Q: What does DFT-PBEsol give for perovskite-phase SrTiO3 with Ba occupying 4 of the Sr sites in 8 formula units (one quasi-random cell, (110) film at 0% biaxial strain, space group Cc) (remark: not checked against measurements; for one orientation of the dopants)?
A: The strain energy relative to the stress-free cell is -0.2 meV per formula unit and the mean in-plane stress (positive if tensile) is 0.1 GPa.

Task: estimate the r2SCAN+rVV10 result for Ruddlesden-Popper Ba4Hf3O10 ((001) film at 0% biaxial strain, space group I4/mmm) (remark: not checked against measurements).
Answer: strain energy relative to the stress-free cell 0.0 meV per formula unit and mean in-plane stress (positive if tensile) 0.0 GPa

Task: estimate the DFT (LDA) result for the layered Ruddlesden-Popper perovskite Ba4Zr3O10 ((001) film at -2% biaxial strain, space group Cmce) (remark: not checked against measurements; the Ruddlesden-Popper cell can't hold tilts that may lower it).
Answer: strain energy relative to the stress-free cell 157.4 meV per formula unit and mean in-plane stress (positive if tensile) -4.9 GPa

Q: What does DFT-PBEsol give for the perovskite polymorph of KTaO3 ((110) film at +2% biaxial strain, space group Cmm2) (remark: not checked against measurements)?
A: The strain energy relative to the stress-free cell is 49.4 meV per formula unit and the mean in-plane stress (positive if tensile) is 5.7 GPa.

Task: estimate the DFT-PBEsol result for the perovskite polymorph of LaLuO3 ((111) film at 0% biaxial strain, space group Pnma) (remark: not checked against measurements).
Answer: strain energy relative to the stress-free cell 9.8 meV per formula unit and mean in-plane stress (positive if tensile) -1.5 GPa

Task: estimate the DFT-PBEsol result for perovskite GdScO3 ((111) film at -2% biaxial strain, space group P21/c) (remark: not checked against measurements).
Answer: strain energy relative to the stress-free cell 39.2 meV per formula unit and mean in-plane stress (positive if tensile) -4.2 GPa

Task: estimate the DFT (LDA) result for perovskite NaTaO3 ((111) film at 0% biaxial strain, space group Pnma) (remark: not checked against measurements; functionals give different space groups).
Answer: strain energy relative to the stress-free cell 2.0 meV per formula unit and mean in-plane stress (positive if tensile) -0.7 GPa